First-principles data

Compound	Space group	Case	Functional	Remark	net μ_spin per cell [μB]	Maximum local spin moment [μB]
Cd2Zn3SSe4	R3m	neutral Cd vacancy (next to 4 Se), 30-atom cell	r2SCAN+D3(BJ)	doubtful: the moment doesn't fit the electron count, so bands are partly filled on this k-mesh	0.839	0.109
U2Cu2As3O	No. 129	Si-for-As substitution (Si_As) (site 3 of 3), 16.7% Si doping	hybrid DFT (HSE06)	-	8.368	1.917